DFT results

formula  space group  experiment  theory  result
Zr2N2IBr  Pmm2, no. 25  -  hybrid DFT (HSE06)  calculated Eg (direct) 2.32 eV
SrIn2Ga2  I4/mmm  -  DFT (r2SCAN)  formation energy from the elements -0.44 eV/atom
Au2KSi2  I4/mmm, no. 139  -  the learned potential PET-MAD, at its own relaxed structure and not DFT's  MLIP-relaxed volume 20.38 Å3/atom; E_f (MLIP energies, MLIP-relaxed geometries) -0.133 eV/atom; MLIP energy above competing phases (MLIP-relaxed structures) 152 meV per atom
CaCu4Al  Cmmm  -  DFT (r2SCAN)  electrical resistivity at 300 K 8.4 μΩ-cm
V5Ni3P4  Pm  -  DFT (r2SCAN)  max. atomic moment 0.95 μB; μ_0M_s 0.00 T; absolute value of the spin polarization at EF 0.0 %; ferromagnetic stabilization energy relative to the lowest competing magnetic order -5 meV per magnetic atom
Ga4MgN4  R3m, no. 160  -  hybrid DFT (HSE06)  cell volume per atom 11.6 Å3/atom
Ge2TeCl2  P-3m1, no. 164  -  the Wannier-Mott model (on r2SCAN's masses and permittivity)  Wannier-Mott exciton radius 16.7 Å; exciton binding energy in the hydrogenic Wannier model 0.046 eV
AlInMg3Li  P4mm, no. 99  -  DFT (r2SCAN)  density 2.98 g/cc; formation energy ΔEcp relative to the most competing phases 74 meV per atom; crystal binding energy relative to isolated atoms 2.19 eV/atom; electronic DOS g(EF) 0.34 per eV per atom
trisodium arsenide  P6_3/mmc, no. 194  formation enthalpy -0.531 eV/atom (single crystal, 298.15 K)  r2SCAN+rVV10  formation energy from the elements -0.54 eV/atom
CuMo3Te4  P-1  -  DFT (r2SCAN)  root-mean-square band velocity at EF 1.77 10⁵ m/s
Os2HfSc  Fm-3m, no. 225  -  DFT (r2SCAN)  electrical resistivity due to phonon scattering at 300 K in the direction of highest conductivity, calculated with r²SCAN 5.69 μΩ-cm; resistivity anisotropy ρ_max/ρ_min (r2SCAN) 1; phonon-limited resistivity at 77 K from the Ziman formula (r2SCAN) 0.88 μΩ-cm; phonon-limited (1/ρ)(dρ/dT) at T = 300 K from r2SCAN 0.364 % per K; Drude momentum relaxation time at T = 300 K calculated with r²SCAN 20.9 fs; r2SCAN plasma frequency 6.41 eV
SnMgSb2Br4  P3m1, no. 156  -  HSE06+D3  formation energy from the elements -0.84 eV/atom
Nb3TaO10  P1, no. 1  -  DFT (r2SCAN)  total magnetic moment per atom 0.00 μB/atom
P2S  Imm2, no. 44  -  DFT (r2SCAN)  cell volume per atom 24.8 Å3/atom
Be3Ir  Fm-3m, no. 225  -  DFT (r2SCAN)  total magnetic moment per atom 0.00 μB/atom
Y2HgS4  Fd-3m  -  hybrid DFT (HSE06)  calculated Eg (direct) 1.25 eV